Calculations on tetragonal Sr2MnS4 [I4/mmm] with PET-OMat-S (machine-learned potential) yield a modulus of rigidity (Hill average) of 20.74 GPa, a VRH Young's modulus of 55.13 GPa, a C11 of 83.98 GPa, a C12 of 31.56 GPa, a C13 of 38.29 GPa and a C33 of 103.4 GPa.